(101)-oriented AuO2 surface (#62)
functional: r²SCAN+rVV10
electron work function: 6.81 eV

(0001)-oriented Zr4AlC2 surface (#194)
functional: r²SCAN
electron work function: 4.51 eV

(112)-oriented LaCuBi2 surface (#129)
functional: r²SCAN+rVV10
electron work function: 4.03 eV

(110)-oriented Ni2CuZn2Ga surface (#123), no spin
functional: r²SCAN
electron work function: 4.79 eV